Crystal  Space group  Case  Theory  Remark  Result
wurtzite AlN  P63mc  S on N's site next to Zr on Al's site, charge 0, spin 1, about C3v symmetry, nucleus: Al with 4 N at 1.83 to 1.91 Å, 3.2 Å from the atom with the most spin, mean of 6 alike  PBEsol on HSE06 geometries  the isotropic part lacks core polarization  a_iso(²⁷Al) 4.39 MHz; axial part b of the aluminum-27 hyperfine interaction (A∥ = A_iso + 2b) -0.57 MHz
monoclinic ZrO2  P21/c  Ti on Zr's site next to interstitial O, charge +1, spin 1/2, about C1 symmetry, nucleus: O with 2 Zr at 2.06 to 2.08 Å and 1 Ti at 2.10 Å, 3.2 Å from the atom with the most spin  DFT-HSE06  the sign means little, as η is near 1  e²qQ/h for ¹⁷O -1.72 MHz; EFG asymmetry parameter η 0.99
amorphous In-Ga-O with In:Ga = 2:1  -  In atom (bonded to 6 O; 2.76 Å from the defect) at two interstitial H from a split H2 (charge 0; as one H on metal and a hydroxyl; the metals nearest to either H are In at 1.7 Å, Ga at 2.5 Å, In at 2.7 Å, In at 2.8 Å and In at 3.0 Å)  DFT-r2SCAN  not checked against measurements; a learned potential made the glass; with the core hole its sign may differ  initial-state contribution to the In 1s binding energy shift from the average over In atoms in the defect-free film 0.00 eV; In 1s binding energy shift in the initial-state approximation, relative to the same atom without the defect 0.07 eV
bare (110)-oriented surface of rutile-structured TiO₂  -  C atom (in C5HF6O2; bonded to H and 2 C) of reacted hexafluoroacetylacetone (enol) (split into C5HF6O2 (on Ti) and H (on O)), adsorbed at an areal density of 0.87/nm²  PBEsol ΔSCF on r2SCAN+rVV10 geometries  its lab check passed, but had no case like this; other products may be lower  C 1s binding energy (referenced to the vacuum level of the adsorbate-free surface, calibrated to one measured line) 290.44 eV
disilicon dinitride oxide  Cmc2₁  complex of an Al-on-Si substitution and an O antisite on the N site (Al_Si–O_N), charge +1, spin 1/2, about C1 symmetry, nucleus: Si with 1 O at 1.61 Å and 3 N at 1.70 to 1.78 Å, 1.78 Å from the atom with the most spin  r2SCAN on HSE06 geometries  -  Voronoi atomic spin population ρ -0.006 electrons
(0001)-oriented α-Al₂O₃ with a hydroxylated surface (15.3 bridging OH sites/nm²)  -  band of the rock of CH3 bonded to Si (mixed with the bend of OH bonded to two Al; the highest in wavenumber of 3 such; 2 modes per cell) at the reacting site before the step O-SiMe3* + Al2Me6 → O-Al2Me5* + SiMe4 (earlier: SiMe3(NMe2) binds at O-H and loses NMe2 as HNMe2), 1.4 nm² surface cell  rev-vdW-DF2  not checked against measurements  IR intensity per cell with the field normal to the surface 31 km/mol
wurtzite beryllium monoxide  -  Ag atom occupying a Be lattice site, with the pure elements as reservoirs  DFT-HSE06  not checked against measurements  ΔHf (EF = E_VBM + Eg/2) 7.82 eV; equilibrium charge state for a mid-gap Fermi level -1 e; formation energy (charge +2, Fermi level at VBM) 7.84 eV; formation energy (charge +1, Fermi level at VBM) 8.13 eV; formation energy (charge 0, Fermi level at VBM) 9.77 eV; formation energy (charge -1, Fermi level at VBM) 12.61 eV
Ta₂AlC  P6₃/mmc  Ni diffusion via vacancies, Al-site substitutional–vacancy pair, vacancy also on the Al site  PBEsol on r2SCAN geometries  not checked against measurements; a lower path may be missing; activation energies built on it missed their lab check  migration barrier within the (001) plane 0.69 eV; maximum saddle-point energy of the dopant-moving jumps, with the lowest dopant–vacancy pair as zero 0.64 eV
Sn_Nb substitutional defect in amorphous NbN  -  mean of the per-site values  RPBE on r2SCAN geometries  not checked against measurements; a learned potential made the glass; some hops differ from the host atom's; sites were chosen for an easy hop of the host's atom  defect-pair binding energy with a neighbouring V_Nb (positive: attractive, negative: repulsive) 0.33 eV; ΔQ relative to Nb self-diffusion (ΔEm − Eb, vacancy mechanism, Eb > 0 for attraction) -1.34 eV
S absorbed interstitially just under the (100) surface of Rh  -  1.7 × 10¹⁴ S atoms/cm², most stable position in the 2.15–4.3 Å depth range  r2SCAN+rVV10 on rescaled rev-vdW-DF2 geometries  the same calculation in rev-vdW-DF2 missed its lab check on pure metals  energy of absorption of sulfur with respect to gaseous H₂S minus H₂ (negative when exothermic) 1.59 eV; energy relative to adsorbed S 4.67 eV
amorphous Ga-Zn-O with Ga:Zn = 1:1  -  H atom (neighbours Ga at 1.56 Å (which has 2 O), Ga at 1.96 Å (4 O); nearest O at 2.30 and 2.50 Å) at an O vacancy with one H 2.5 Å away (charge 0; as H on metal; the missing O was bonded to 1 Ga and 2 Zn; the metals nearest to the vacant site are Ga at 1.6 Å, Zn at 1.7 Å, Zn at 2.3 Å, Ga at 3.2 Å and Ga at 3.4 Å)  LAK on r2SCAN geometries  not checked against measurements; a learned potential made the glass; this form is never the stable one in HSE06  A_iso(¹H) 143 MHz; ¹H HFCC (smallest-magnitude principal component) 141 MHz; principal ¹H hyperfine coupling constant of intermediate magnitude 142 MHz; A_max(¹H) (hyperfine principal value of largest magnitude) 146 MHz
W(110)/amorphous HfO₂/W(110) with an excess of 6.2 O atoms nm⁻²  -  added O atom (bonded to 3 W at 2.11 to 2.26 Å and 2 Hf at 2.41 to 2.43 Å; 1.4 Å outside the electrode's outer plane) at interstitial O (1.4 Å outside the electrode's outer plane) in a stack  LAK ΔSCF on r2SCAN geometries  atoms' shifts narrowly missed their lab check; one small model of the interface; the stack has a lower, rebuilt form; the oxide's binding energies are probably too high  O 1s XPS peak position in binding energy (EF = 0, calibrated to one measured peak) 531.07 eV
B-Nb2O5  C2/c  vanadium (V, which isn't a vacancy) on Nb's site  DFT-HSE06  -  shortest V–O bond length, q = -2 1.90 Å; V dopant offset from the lattice site at q = -2 0.17 Å
c-silicon  -  complex of a substitutional Au impurity and a Fe interstitial defect (Au_Si–Feᵢ), charge +1, spin 1, about Cs symmetry, nucleus: Si with 3 Si at 2.34 to 2.35 Å, 1 Au at 2.48 Å and 1 Fe at 2.85 Å, 2.85 Å from the atom with the most spin  DFT-HSE06  may be spin-contaminated; the isotropic part lacks core polarization  isotropic hyperfine interaction with the ²⁹Si nucleus 32.0 MHz; axial component b of the ²⁹Si hyperfine tensor (A∥ = a + 2b) 14.4 MHz
bixbyite scandium(III) oxide  -  N-on-O substitution (N_O), net spin moment: 2 μB for charge +3, 1 μB for charge +2  DFT-HSE06  one charge is never the lowest (negative U)  ε(+3/+2) − Ev 1.16 eV; Ec − ε(+3/+2) 4.55 eV
V,N-codoped polar orthorhombic HfO₂ (Pca2₁) with V on 12.5% of cation sites and N on 6.25% of anion sites  -  σ = 0, Hf₂₈V₄O₆₀N₄ SQS (one configuration), monodomain, direction 1 = longest axis, direction 3 = +P defined from the fluorite structure  DFT-PBEsol  not checked against measurements  elastic stiffness C11 262 GPa; elastic stiffness C22 367 GPa; elastic stiffness C33 350 GPa; elastic stiffness C23 130 GPa; elastic stiffness C13 77 GPa; elastic stiffness C12 117 GPa
wurtzite zinc(II) oxide  P6₃mc  complex of a Cu-on-Zn substitution and a Si-on-Zn substitution (Cu_Zn–Si_Zn), charge +2, spin 1/2, about C1 symmetry, nucleus: O with 1 Cu at 1.89 Å and 3 Zn at 1.95 to 2.03 Å, 1.89 Å from the atom with the most spin  DD-PBE0 on HSE06 geometries  -  ¹⁷O A_iso -13.4 MHz; anisotropic ¹⁷O hyperfine coupling constant b (A∥ = a + 2b) -11.3 MHz; e²qQ/h for ¹⁷O -0.92 MHz; Voronoi atomic spin population ρ 0.061 electrons
clean m-HfO₂(001)  -  F atom (bonded to 2 Hf of the surface) of reacted SiF4 (split into F3Si (on Hf and O) and F (on Hf)), adsorbed at an areal density of 0.95/nm²  r2SCAN on r2SCAN+rVV10 geometries  the surface is metastable, as it has a lower form; other products may be lower  Q_Bader of F (ground state) -0.75 e; final-state partial charge on F from Bader analysis, including the charge of the core hole -0.01 e; adsorbate Bader electron gain in the core-hole state (overstates charge transfer) 0.24
interstitial hydrogen in amorphous indium titanium oxide (In:Ti = 5:1)  -  simulation cell of 155 atoms, sample ID 2, Fermi level at the conduction band bottom, energies vs. ½H₂  DFT-HSE06  a learned potential made the glass; the activation energy is too high, to judge by measurements on In-Ga-Zn oxides  combined formation (lowest) and long-range migration energy, E_f + Eb, in the +1 charge state 0.24 eV
amorphous InGaZnO_x (In/Ga/Zn molar ratio 2/3/1)  -  In atom (with a share of the trapped electrons; neighbours O at 2.14, 2.15 and 2.17 Å; nearest metal Ga at 2.69 Å; 1.69 Å from the defect) at an O vacancy (charge 0; the missing O was bonded to 1 In and 2 Ga; nearest metals Ga at 1.6 Å, In at 1.7 Å, Ga at 2.8 Å, Ga at 3.2 Å and Ga at 3.6 Å)  DFT-r2SCAN  such values missed their lab check, which had only other elements; a learned potential made the glass; includes a lasting rearrangement of the glass  ¹¹⁵In NQCC (C_Q) -333 MHz; EFG asymmetry parameter η 0.23
amorphous InGaZnO_x (In/Ga/Zn molar ratio 1/3/2)  -  pristine  HSE06 on r2SCAN geometries  such values missed their lab check; a learned potential made the glass  highest average absolute ⁶⁷Zn quadrupole coupling constant C_Q of 8 quenched models 24.1 MHz; sample-to-sample 1σ of the mean ⁶⁷Zn quadrupolar coupling strength C_Q, 8 quenched samples 1.1 MHz; gallium-71 mean absolute C_Q (average of 8 quenched samples) 16.7 MHz; mean size of the quadrupole coupling C_Q of ⁷¹Ga, lowest of 8 quenched samples 14.9 MHz; mean size of the quadrupole coupling C_Q of ⁷¹Ga, highest of 8 quenched samples 18.7 MHz; 1σ scatter of the mean quadrupole coupling constant magnitude C_Q of ⁷¹Ga over 8 quenched samples 1.1 MHz
amorphous GeS₂ network  -  reaction Ge-S + HBr → Ge-Br + H-S of one molecule with one Ge-S bond, for one representative 2.22 Å Ge–S bond, attacked Ge coordinated by 4 S, leaving S by 2 Ge, Ge–S–Ge angle 106°  r2SCAN+rVV10  a learned potential made the glass  change in zero-point energy on forming the prereaction complex from the gas-phase molecule and the empty glass 0.04 eV; ZPVE contribution to the reaction energy ΔEr (w.r.t. the gas-phase reactant and guest-free glass) 0.07 eV
HfZrO4  Pc  Ga on Hf's site next to Ta on Hf's site, polar orthorhombic phase, Hf and Zr in alternate (001) planes, charge -1, spin 1/2, about C1 symmetry, nucleus: Hf with 7 O at 2.04 to 2.26 Å, 3.77 Å from the atom with the most spin  PBEsol on HSE06 geometries  -  Voronoi atomic spin population ρ 0.007 electrons
polar orthorhombic (Pca21) ZrO₂ with La on 6.25% of the cation sites and compensating vacancies on 1.56% of the O sites  -  on a (111) polar-phase template at -2% epitaxial strain, in its own energetically favored orientation, one Zr₃₀La₂O₆₃ quasirandom configuration  r2SCAN+rVV10  -  CN_eff(La) 6.9; average first-shell bond length of La 2.402 Å; CN_eff(Zr) 6.6; average first-shell bond length of Zr 2.130 Å; CN_eff(O) 3.3; average first-shell bond length of O 2.135 Å
rutile SnO2  P42/mnm  N on O's site next to N on O's site, charge +1, spin 1/2, about C1 symmetry, nucleus: Sn with 5 O at 2.03 to 2.08 Å and 1 N at 2.13 Å, 2.13 Å from the atom with the most spin  DD-PBE0 on HSE06 geometries  this charge is never the stable one; the isotropic part lacks core polarization  isotropic ¹¹⁹Sn hyperfine coupling constant A_iso 327 MHz; axial component b of the tin-119 hyperfine tensor (A∥ = A_iso + 2b) 8.87 MHz
Si0.5Ge0.5(100)-(2×1), with one H on each dimer atom, then modified (H replaced by Cl: 4.9 per nm²)  -  recoil ejection of Cl from the surface, kick along the outward normal to the Cl atom, which has 1 Cl-Ge bond to the surface and is outermost, 1.22 nm² cell at 0 K  DFT-r2SCAN  Bader's method divides the host's own bonds unreliably  average Bader charge on the bonded Ge neighbours prior to recoil 0.39 e
V_Ga close to the coherent Al₀.₂₅Ga₀.₇₅N/GaN(0001) heterointerface, Al₀.₂₅Ga₀.₇₅N strained to GaN  -  1.0 Å into the GaN from interface 1 (Ga-face (0001) GaN against Al₀.₂₅Ga₀.₇₅N), site bonded to 4 N  TASK  one site in one model; the defect moves or rebonds away from this site; a broken-symmetry spin state; the same calculation in HSE06 missed its lab check  effective correlation energy U (negative for negative-U behavior), charge state +2 -0.90 eV; effective correlation energy U (negative for negative-U behavior), charge state +1 0.47 eV
O_i near the interfaces of the HfO₂/SiO₂/Si(110) stack  -  0.4 Å into the Si from interface 1, the upper (110) face of Si against SiO2, bonded to 2 Si at charge 0, bonded to 2 Si at charge -2, Fermi level at the VBM of Si, against O2 molecules  HISS  one site in one model; not checked against measurements  ΔEf, charge state 0 -4.00 eV
Zn₂SnO₄ (P₄₁₂₂) with Mo at 3.1×10²¹ cm⁻³ on 12.5% of Zn sites  -  neutral dopants in a periodic supercell, site with 6 O neighbours, lattice fixed at the undoped host's r2SCAN values, site symmetry 2  DFT-r2SCAN  not checked against measurements  mean radius R1 of the first coordination shell of Mo 2.117 Å; shortest Mo nearest-neighbor distance 2.094 Å; maximum Mo–ligand bond length 2.144 Å; Mo offset from the regular lattice position 0.06 Å; total magnetization per dopant atom 3 Bohr magnetons; average first-nearest-neighbor (1NN) distance at the host site prior to substitution 2.123 Å
interstitial Ga in amorphous Ta₇₅Si₂₅  -  relaxed from the largest voids, site-averaged  PBEsol on r2SCAN geometries  the same calculation in r2SCAN missed its lab check; a learned potential made the glass; some hops don't start from their lowest state; some hops end in hardly any well; single hops understate the barrier to diffusion  lowest barrier for a single hop 0.76 eV; solution energy at the saddle point of the lowest-barrier hop, relative to bulk Ga 1.56 eV
O diffusion into the Sc-terminated ScSi(010) surface  -  c < a < b setting, O at 1.7 nm⁻², most stable surface site → most stable subsurface site ≤ 2.15 Å deep  r2SCAN+rVV10 on rescaled rev-vdW-DF2 geometries  not checked against measurements; run without spin, though it may be magnetic  overall energy barrier without zero-point correction 2.29 eV
amorphous phosphosilicate with a 1:8 phosphorus-to-silicon atom ratio (represented by Si₃₂P₄O₇₄)  -  reaction Si-O + H2S → Si-SH + H-O of one molecule with one Si-O bond, at the transition state for a single 1.63 Å bond picked because its product lies low, with 4 O on the attacked Si and 2 Si on the leaving O at 137° to the bond  r2SCAN+rVV10  the glass is a bond-switching model  imaginary frequency (rest of the glass fixed) 494 cm-1; Si–O distance (attacked atom to leaving atom) 1.79 Å; Si···S separation of the attacked centre and the guest molecule's S 2.38 Å; d(S_molecule–H_transferred) 1.88 Å; distance d(O–H) between the leaving and transferred atoms 1.13 Å